Simulation summary

Task: estimate the r²SCAN result for SnZnNiLa6 [Immm].
Answer: volume 31 A^3/atom

Q: What does r²SCAN give for Li3Ni2MnO6 [C2/m]?
A: The volume is 8 A^3/atom.

Task: estimate the r²SCAN result for FeNa2H5 [Cm].
Answer: volume 10 A^3/atom

Task: estimate the GGA-PBE result for Ir3CeB [Pm-3m].
Answer: volume 16 A^3/atom